Simulation summary

Within DFT (PBEsol), B4AlSb3As2 (space group Imm2) (remark: without LO-TO splitting) is found to have a highest optical phonon frequency at Γ of 629 cm^-1.

Within DFT (PBEsol), TaMo6 (space group R-3m) (-1% biaxial strain in the (0001) plane) (remark: without LO-TO splitting) is found to have a highest optical phonon frequency at Γ of 238 cm^-1.

Within DFT (r2SCAN), Au3Pt (space group C2/m) is found to have a longest center-to-vertex distance in the Pt coordination polyhedron of 2.940 Å.

Ir3Ca2As (space group R-3m) was studied in DFT (r2SCAN), where its minimum optical phonon frequency ω_min at the Γ point (imaginary modes negative) equals -30.17 cm^-1.

NaCaAsO4 (space group I-4) was studied in DFT (PBEsol), where its minimum optical phonon frequency ω_min at the Γ point (imaginary modes negative) equals 114.2 cm^-1.

Within DFT (r2SCAN), Co4AgNb (space group F-43m) (in the NbAgCu4 lattice) (remark: doubtful; without LO-TO splitting) is found to have a highest optical phonon frequency at Γ of 330 cm^-1.

Within DFT (PBEsol), hexagonal La2O3 (space group P-3m1) (+1% uniaxial strain along [1-100]) is found to have a theoretical band gap of 3.7 eV. Experiment gives unstrained La2O3 (hexagonal, P-3m1) a band gap of 5.8 eV.

CdPb2S3 (space group P-3m1) was studied in PET-OMat-S (machine-learned potential) (remark: without LO-TO splitting), where its highest optical phonon frequency at Γ equals 228 cm^-1.

Within PBEsol+DMFT, fcc rhodium is found to have a maximum PM-phase persistent d-shell moment of 0.124 Bohr magnetons, a max. d-shell μ_inst of 1.327 Bohr magnetons and a ratio of the quasiparticle effective mass to the band mass of 1.226.

Within hybrid DFT (HSE06), In3CuSb2S2 (space group P-4m2) is found to have a volume per atom of 28 Å³ per atom.

Within DFT (PBEsol), VMoP (space group P-62m) (remark: without LO-TO splitting) is found to have a highest optical phonon frequency at Γ of 474 cm^-1.

Within DFT (LDA), CuNb (space group P4/mmm) is found to have a DOS within ~0.2 eV of E_F of 0.890 states/eV per atom and a mean Fermi velocity ⟨v_F⟩ of 5.009 10⁵ m/s.

Within DFT (PBEsol), TbCu2Al3 (space group P6/mmm) is found to have a density ρ of 6.245 g/cm³, an average nearest-neighbor distance of 2.615 Å, an a-axis lattice constant of 5.290 Å, a c-axis length of 4.026 Å and a ⟨d_NN⟩ (Tb site, 18-fold coordination) of 3.234 Å.

Within hybrid DFT (HSE06), AlInAsSb (space group Pmm2) is found to have a minimum optical phonon frequency ω_min at the Γ point (imaginary modes negative) of 38.89 cm^-1.

HfSiC2 (space group Pmc21) was studied in AM05, where its volume per atom equals 13 Å³ per atom.

Within PBEsol+DMFT, TiTa2W3 (space group P4/mmm) is found to have a maximum PM-phase persistent d-shell moment of 0.130 Bohr magnetons, a max. d-shell μ_inst of 1.593 Bohr magnetons and a ratio of the quasiparticle effective mass to the band mass of 1.030.